When ordered CdSe0.5Te0.5 in P-4m2, tetragonal is calculated with SevenNet-0 (machine-learned potential), the shear modulus (Hill average) is 9.79 GPa, the Young's modulus (Hill average) is 26.95 GPa and the energy relative to the R3m structure is -5.42 meV/atom.